Q: What does DFT-r2SCAN give for Cu5Hg [Cmmm]?
A: The mean atomic volume is 13.0 Å³/atom.

Q: What does DFT-PBEsol give for rhombohedral Ga₄CuCo₂Ir [No. 166]?
A: The bulk modulus B_0 is 189 GPa.

Q: What does PET-OMat-S (machine-learned potential) give for tetragonal In₂Pd₂Au [No. 107]?
A: The lowest ω_opt(Γ) (< 0 if imaginary) is 55.91 cm^-1.

Q: What does DFT-r2SCAN give for tetragonal U₃Si ((100) in-plane biaxial strain of +3.6%, no out-of-plane cell relaxation)?
A: The average distance from each atom to its closest neighbor is 2.922 angstrom, the shortest center-to-vertex distance in the Si coordination polyhedron is 2.978 angstrom and the longest Si bond length in the first coordination shell is 3.099 angstrom.

Q: What does Stillinger-Weber (force field) give for trigonal ZnHg₅Se₅Te [No. 143] (remark: without LO-TO splitting)?
A: The top zone-centre optical mode is 292 cm^-1.

Task: estimate the HSE06+D3 result for C16H4I4N4 [P-1] (remark: doubtful).
Answer: m_e* 3.96 m_e

Task: estimate the r2SCAN+D3(BJ) result for C14H12N2O4 [P-1] (at 1.5 GPa) (remark: doubtful: two programs disagree under rVV10).
Answer: m_e* 2.49 m_e

Q: What does DFT (LDA) give for cubic NiO [No. 225] ((001) in-plane biaxial strain of +1.6%, no out-of-plane cell relaxation) (remark: not the ground state)?
A: The N(E) within ~0.2 eV of E_F is 0.925 states/eV per atom, the mean Fermi speed is 4.168 10⁵ m/s and the largest on-site spin moment is 0.000 μB.
In experiments on unstrained NiO (Fm-3m), the ordered moment is 1.8 μB (for Ni, antiferromagnetic).